Simulation summary

According to PBEsol, a neutral Sn-on-Tl antisite in TlSnCl3 (space group R3c) (30-atom cell) has a theoretical widest gap near the Fermi level of 1.387 eV and a theoretical gap between filled and empty levels of 0.407 eV.